Relaxed structures from a DFT study of an ordered alloy with B on 1 of 4 Al sites in AlN (P63mc); wurtzite structure, neutral Al3BN4 cell of symmetry Cm, B fills whole (0001) planes, in shear on (10-10) along [-12-10]

They can include metastable forms, forms that only their symmetry keeps from distorting, and reference structures, such as a clean host or a free molecule. Many lattices were held, and may come from another functional.

The crystal with its guest (Al3BN4), relaxed in r2SCAN with the lattice free:
{"group": "P3m1", "cell": {"a": 2.993, "c": 9.635}, "sites": [["Al", "1a", 0, 0, 0.4978], ["Al", "1b", "1/3", "2/3", 0.2343], ["Al", "1b", "1/3", "2/3", 0.761], ["B", "1a", 0, 0, 0.0125], ["N", "1a", 0, 0, 0.1693], ["N", "1a", 0, 0, 0.6924], ["N", "1b", "1/3", "2/3", 0.4289], ["N", "1b", "1/3", "2/3", 0.9577]]}

The crystal with its guest (Al3BN4), relaxed in r2SCAN with the lattice free:
{"group": "Cm", "cell": {"a": 5.509, "b": 2.875, "c": 9.721, "beta": 95.11}, "sites": [["Al", "2a", 0.1273, 0.5, 0.2371], ["Al", "2a", 0.2088, 0.5, 0.7585], ["Al", "2a", 0.3383, 0, 0.4982], ["B", "2a", 0.2632, 0, 0.0164], ["N", "2a", 0.1493, 0.5, 0.4296], ["N", "2a", 0.2431, 0.5, 0.9519], ["N", "2a", 0.2949, 0, 0.1717], ["N", "2a", 0.3752, 0, 0.6907]]}

The crystal with its guest (3 Al, 1 B and 4 N atoms), relaxed in r2SCAN with its shear strain held at 1.4% and its other strains free:
8
Lattice="-1.3993 0.2454 2.744 2.8747 0 0 -0.0152 9.7206 0" pbc="T T T"
N 1.448 6.775 0.684
Al 1.444 4.922 0.888
N 1.454 1.769 1.126
B 1.455 0.275 1.3
N 0.003 9.379 1.41
Al 0.013 7.516 1.598
N 0.009 4.348 1.925
Al 0.019 2.488 2.046

The crystal with its guest (3 Al, 1 B and 4 N atoms), relaxed in r2SCAN with its shear strain held at 3.5% and its other strains free:
8
Lattice="-1.3413 0.2483 2.7456 2.8728 0 0 -0.0367 9.7191 0" pbc="T T T"
N 1.463 6.774 0.681
Al 1.453 4.922 0.888
N 1.48 1.771 1.127
B 1.482 0.277 1.302
N 0.009 9.378 1.411
Al 0.032 7.516 1.597
N 0.023 4.35 1.928
Al 0.047 2.49 2.049

The crystal with its guest (3 Al, 1 B and 4 N atoms), relaxed in r2SCAN with its shear strain held at 7% and its other strains free:
8
Lattice="-1.2428 0.2592 2.751 2.866 0 0 -0.0724 9.7152 0" pbc="T T T"
N 1.487 6.774 0.67
Al 1.466 4.923 0.887
N 1.52 1.778 1.132
B 1.525 0.283 1.308
N 0.018 9.379 1.413
Al 0.065 7.517 1.593
N 0.046 4.357 1.939
Al 0.093 2.497 2.062

The crystal with its guest (3 Al, 1 B and 4 N atoms), relaxed in r2SCAN with its shear strain held at 10.5% and its other strains free:
8
Lattice="-1.1423 0.2773 2.759 2.8551 0 0 -0.1123 9.7079 0" pbc="T T T"
N 1.507 6.771 0.652
Al 1.476 4.923 0.886
N 1.557 1.788 1.142
B 1.566 0.293 1.318
N 0.023 9.38 1.415
Al 0.095 7.517 1.585
N 0.068 4.37 1.955
Al 0.138 2.511 2.083

The crystal with its guest (3 Al, 1 B and 4 N atoms), relaxed in r2SCAN with its shear strain held at 14% and its other strains free:
8
Lattice="-1.0402 0.303 2.7681 2.8408 0 0 -0.1537 9.6975 0" pbc="T T T"
N 1.526 6.769 0.627
Al 1.486 4.923 0.883
N 1.59 1.803 1.155
B 1.602 0.306 1.33
N 0.026 9.38 1.417
Al 0.124 7.518 1.574
N 0.09 4.388 1.976
Al 0.181 2.53 2.111

The crystal with its guest (3 Al, 1 B and 4 N atoms), relaxed in r2SCAN with its shear strain held at 17.5% and its other strains free:
8
Lattice="-0.9367 0.3347 2.7767 2.824 0 0 -0.1927 9.6833 0" pbc="T T T"
N 1.546 6.764 0.594
Al 1.497 4.922 0.877
N 1.622 1.822 1.173
B 1.638 0.323 1.343
N 0.031 9.38 1.417
Al 0.155 7.517 1.558
N 0.114 4.409 1.998
Al 0.222 2.553 2.146

The crystal with its guest (3 Al, 1 B and 4 N atoms), relaxed in r2SCAN with its shear strain held at 24.5% and its other strains free:
8
Lattice="-0.7259 0.4081 2.7862 2.7841 0 0 -0.2367 9.6408 0" pbc="T T T"
N 1.607 6.744 0.514
Al 1.547 4.911 0.854
N 1.687 1.868 1.215
B 1.71 0.362 1.36
N 0.078 9.369 1.4
Al 0.233 7.504 1.521
N 0.182 4.46 2.045
Al 0.301 2.606 2.234

The crystal with its guest (3 Al, 1 B and 4 N atoms), relaxed in r2SCAN with its shear strain held at 22.75% and its other strains free:
8
Lattice="-0.7791 0.3889 2.7849 2.7949 0 0 -0.2321 9.6542 0" pbc="T T T"
N 1.588 6.751 0.535
Al 1.53 4.916 0.862
N 1.67 1.856 1.204
B 1.691 0.351 1.357
N 0.06 9.374 1.408
Al 0.21 7.51 1.53
N 0.161 4.447 2.034
Al 0.281 2.593 2.21

The crystal with its guest (3 Al, 1 B and 4 N atoms), relaxed in r2SCAN with its shear strain held at 21% and its other strains free:
8
Lattice="-0.8319 0.3725 2.7829 2.8048 0 0 -0.2237 9.6653 0" pbc="T T T"
N 1.571 6.757 0.554
Al 1.516 4.92 0.868
N 1.654 1.846 1.196
B 1.673 0.343 1.354
N 0.045 9.378 1.41
Al 0.189 7.514 1.537
N 0.143 4.436 2.023
Al 0.262 2.581 2.189

The crystal with its guest (Al3BN4), relaxed in PBEsol with the lattice free:
{"group": "Cm", "cell": {"a": 5.519, "b": 2.878, "c": 9.746, "beta": 94.92}, "sites": [["Al", "2a", 0.1283, 0.5, 0.2369], ["Al", "2a", 0.2069, 0.5, 0.7589], ["Al", "2a", 0.3381, 0, 0.4983], ["B", "2a", 0.2644, 0, 0.0161], ["N", "2a", 0.1489, 0.5, 0.4295], ["N", "2a", 0.2421, 0.5, 0.9525], ["N", "2a", 0.2967, 0, 0.171], ["N", "2a", 0.3745, 0, 0.6908]]}

The crystal with its guest (3 Al, 1 B and 4 N atoms), relaxed in PBEsol with its shear strain held at 1.4% and its other strains free:
8
Lattice="-1.4007 0.2374 2.7495 2.8777 0 0 -0.0146 9.7453 0" pbc="T T T"
N 1.45 6.792 0.69
Al 1.445 4.933 0.89
N 1.457 1.763 1.118
B 1.456 0.269 1.296
N 0.004 9.405 1.418
Al 0.013 7.535 1.611
N 0.009 4.352 1.931
Al 0.019 2.485 2.044

The crystal with its guest (3 Al, 1 B and 4 N atoms), relaxed in PBEsol with its shear strain held at 3.5% and its other strains free:
8
Lattice="-1.3425 0.2402 2.7511 2.8756 0 0 -0.0367 9.7439 0" pbc="T T T"
N 1.466 6.791 0.687
Al 1.454 4.932 0.89
N 1.482 1.765 1.119
B 1.483 0.27 1.297
N 0.009 9.405 1.419
Al 0.033 7.534 1.611
N 0.021 4.354 1.934
Al 0.047 2.487 2.047

The crystal with its guest (3 Al, 1 B and 4 N atoms), relaxed in PBEsol with its shear strain held at 7% and its other strains free:
8
Lattice="-1.2435 0.2527 2.7569 2.8684 0 0 -0.0731 9.7396 0" pbc="T T T"
N 1.491 6.791 0.674
Al 1.467 4.933 0.89
N 1.522 1.772 1.125
B 1.527 0.277 1.305
N 0.018 9.406 1.421
Al 0.065 7.535 1.605
N 0.043 4.363 1.946
Al 0.093 2.496 2.061

The crystal with its guest (3 Al, 1 B and 4 N atoms), relaxed in PBEsol with its shear strain held at 10.5% and its other strains free:
8
Lattice="-1.1427 0.2753 2.7646 2.8572 0 0 -0.1142 9.7333 0" pbc="T T T"
N 1.511 6.79 0.652
Al 1.476 4.935 0.888
N 1.56 1.786 1.139
B 1.566 0.29 1.317
N 0.022 9.409 1.421
Al 0.094 7.538 1.593
N 0.063 4.379 1.963
Al 0.138 2.514 2.085

The crystal with its guest (3 Al, 1 B and 4 N atoms), relaxed in PBEsol with its shear strain held at 14% and its other strains free:
8
Lattice="-1.0403 0.3065 2.7732 2.8427 0 0 -0.1588 9.7236 0" pbc="T T T"
N 1.529 6.788 0.621
Al 1.484 4.937 0.883
N 1.593 1.805 1.159
B 1.603 0.306 1.332
N 0.021 9.412 1.419
Al 0.122 7.541 1.575
N 0.082 4.401 1.985
Al 0.179 2.538 2.119

The crystal with its guest (3 Al, 1 B and 4 N atoms), relaxed in PBEsol with its shear strain held at 17.5% and its other strains free:
8
Lattice="-0.9367 0.3446 2.7802 2.8259 0 0 -0.1997 9.7105 0" pbc="T T T"
N 1.55 6.785 0.582
Al 1.496 4.939 0.876
N 1.624 1.828 1.183
B 1.639 0.327 1.347
N 0.024 9.414 1.414
Al 0.152 7.544 1.552
N 0.104 4.429 2.008
Al 0.218 2.567 2.159

The crystal with its guest (3 Al, 1 B and 4 N atoms), relaxed in PBEsol with its shear strain held at 21% and its other strains free:
8
Lattice="-0.8316 0.3873 2.7862 2.8065 0 0 -0.2316 9.6908 0" pbc="T T T"
N 1.576 6.777 0.539
Al 1.514 4.936 0.864
N 1.655 1.854 1.21
B 1.674 0.349 1.36
N 0.036 9.413 1.406
Al 0.186 7.541 1.528
N 0.133 4.459 2.032
Al 0.257 2.599 2.206

The crystal with its guest (3 Al, 1 B and 4 N atoms), relaxed in PBEsol with its shear strain held at 24.5% and its other strains free:
8
Lattice="-0.7252 0.4313 2.7876 2.7858 0 0 -0.2415 9.6639 0" pbc="T T T"
N 1.615 6.764 0.491
Al 1.549 4.928 0.849
N 1.688 1.882 1.238
B 1.711 0.373 1.366
N 0.073 9.405 1.389
Al 0.232 7.532 1.503
N 0.173 4.489 2.055
Al 0.294 2.631 2.259

The crystal with its guest (3 Al, 1 B and 4 N atoms), relaxed in PBEsol with its shear strain held at 19.18% and its other strains free:
8
Lattice="-0.8861 0.3641 2.7839 2.8163 0 0 -0.216 9.7014 0" pbc="T T T"
N 1.561 6.781 0.563
Al 1.504 4.938 0.872
N 1.639 1.84 1.194
B 1.656 0.337 1.353
N 0.029 9.413 1.411
Al 0.167 7.542 1.542
N 0.117 4.442 2.021
Al 0.237 2.582 2.181

The crystal with its guest (Al3BN4), relaxed in RPBE with the lattice free:
{"group": "Cm", "cell": {"a": 5.592, "b": 2.905, "c": 9.847, "beta": 95.22}, "sites": [["Al", "2a", 0.1266, 0.5, 0.2369], ["Al", "2a", 0.2098, 0.5, 0.7588], ["Al", "2a", 0.3381, 0, 0.4983], ["B", "2a", 0.2629, 0, 0.0164], ["N", "2a", 0.1485, 0.5, 0.4295], ["N", "2a", 0.2436, 0.5, 0.9521], ["N", "2a", 0.294, 0, 0.1712], ["N", "2a", 0.3764, 0, 0.6908]]}

The crystal with its guest (3 Al, 1 B and 4 N atoms), relaxed in RPBE with its shear strain held at 1.4% and its other strains free:
8
Lattice="-1.4136 0.2556 2.7848 2.9044 0 0 -0.0147 9.8472 0" pbc="T T T"
N 1.463 6.865 0.687
Al 1.459 4.989 0.902
N 1.47 1.791 1.148
B 1.47 0.283 1.321
N 0.004 9.506 1.427
Al 0.013 7.62 1.615
N 0.009 4.409 1.958
Al 0.019 2.524 2.081

The crystal with its guest (3 Al, 1 B and 4 N atoms), relaxed in RPBE with its shear strain held at 3.5% and its other strains free:
8
Lattice="-1.3548 0.2588 2.7863 2.9026 0 0 -0.0378 9.8465 0" pbc="T T T"
N 1.478 6.865 0.684
Al 1.467 4.99 0.902
N 1.496 1.793 1.15
B 1.497 0.285 1.323
N 0.009 9.507 1.427
Al 0.033 7.62 1.613
N 0.022 4.411 1.961
Al 0.048 2.527 2.085

The crystal with its guest (3 Al, 1 B and 4 N atoms), relaxed in RPBE with its shear strain held at 7% and its other strains free:
8
Lattice="-1.2548 0.2699 2.7916 2.8957 0 0 -0.0734 9.8426 0" pbc="T T T"
N 1.503 6.864 0.673
Al 1.48 4.991 0.902
N 1.537 1.799 1.155
B 1.541 0.291 1.329
N 0.019 9.508 1.43
Al 0.066 7.621 1.609
N 0.046 4.419 1.972
Al 0.096 2.535 2.097

The crystal with its guest (3 Al, 1 B and 4 N atoms), relaxed in RPBE with its shear strain held at 10.5% and its other strains free:
8
Lattice="-1.1531 0.2869 2.7995 2.8851 0 0 -0.1125 9.8343 0" pbc="T T T"
N 1.525 6.861 0.655
Al 1.491 4.99 0.9
N 1.575 1.809 1.164
B 1.583 0.3 1.339
N 0.024 9.507 1.433
Al 0.097 7.62 1.602
N 0.068 4.43 1.989
Al 0.142 2.547 2.116

The crystal with its guest (3 Al, 1 B and 4 N atoms), relaxed in RPBE with its shear strain held at 14% and its other strains free:
8
Lattice="-1.0496 0.3112 2.8085 2.871 0 0 -0.1524 9.8236 0" pbc="T T T"
N 1.544 6.857 0.631
Al 1.501 4.989 0.898
N 1.611 1.824 1.176
B 1.62 0.314 1.35
N 0.03 9.507 1.435
Al 0.128 7.62 1.592
N 0.091 4.447 2.009
Al 0.187 2.565 2.144

The crystal with its guest (3 Al, 1 B and 4 N atoms), relaxed in RPBE with its shear strain held at 17.5% and its other strains free:
8
Lattice="-0.9447 0.3417 2.8167 2.8543 0 0 -0.1886 9.8112 0" pbc="T T T"
N 1.567 6.854 0.601
Al 1.514 4.99 0.892
N 1.644 1.842 1.192
B 1.657 0.329 1.361
N 0.04 9.507 1.435
Al 0.161 7.62 1.578
N 0.117 4.468 2.032
Al 0.23 2.588 2.176

The crystal with its guest (3 Al, 1 B and 4 N atoms), relaxed in RPBE with its shear strain held at 24.5% and its other strains free:
8
Lattice="-0.7312 0.4059 2.8269 2.815 0 0 -0.2289 9.7666 0" pbc="T T T"
N 1.631 6.832 0.526
Al 1.567 4.975 0.869
N 1.711 1.882 1.225
B 1.731 0.363 1.377
N 0.093 9.49 1.426
Al 0.243 7.602 1.549
N 0.188 4.511 2.076
Al 0.312 2.633 2.258

The crystal with its guest (3 Al, 1 B and 4 N atoms), relaxed in RPBE with its shear strain held at 22.75% and its other strains free:
8
Lattice="-0.7852 0.3884 2.8254 2.8258 0 0 -0.2251 9.779 0" pbc="T T T"
N 1.611 6.838 0.545
Al 1.55 4.98 0.877
N 1.695 1.87 1.218
B 1.712 0.354 1.375
N 0.071 9.495 1.429
Al 0.219 7.607 1.555
N 0.167 4.499 2.065
Al 0.292 2.62 2.237

The crystal with its guest (3 Al, 1 B and 4 N atoms), relaxed in RPBE with its shear strain held at 21% and its other strains free:
8
Lattice="-0.8386 0.3716 2.8236 2.8355 0 0 -0.2163 9.7907 0" pbc="T T T"
N 1.594 6.844 0.566
Al 1.535 4.984 0.883
N 1.678 1.86 1.208
B 1.694 0.345 1.371
N 0.057 9.499 1.433
Al 0.198 7.612 1.564
N 0.148 4.487 2.055
Al 0.272 2.609 2.215
